Computed values

Formula, Symmetry, System, Method, Remark, Result
monoclinic Se6 Ta2 Zr1, C2/m, -, r2SCAN+rVV10, -, exfoliation energy normalised by in-plane area 22.6 meV Å⁻²; exfoliation energy E_exf 84 meV atom⁻¹; exfoliation energy from a more stable stacking 22.9 meV Å⁻²; monolayer density of states at the Fermi level 0.45 per eV per atom; work function of the layer 4.96 eV
MgHgO2, R-3m, "Li on Hg's site, in equilibrium with the phases into which the crystal would decompose", r2SCAN with HSE06 band edges, further charges may be stable, ΔE_f(q = +1) with the Fermi energy at the VBM 3.23 eV; ΔE_f(q = 0) with the Fermi energy at the VBM 2.69 eV; ΔE_f(q = -1) with the Fermi energy at the VBM 3.85 eV